* Al<sub>2</sub>BeS<sub>4</sub> (Pnma): DFT-r2SCAN electronic permittivity by r2SCAN 4.67